Within r²SCAN+rVV10, Bi26MnThAsSe18S2 (space group P1) (remark: the magnetic order is undecided) is found to have a net magnetic moment μ of 0.10 μ_B/atom.

Pb2Al2S3 (space group P-3m1) was studied in r²SCAN, where its net magnetic moment μ equals 0.00 μ_B/atom.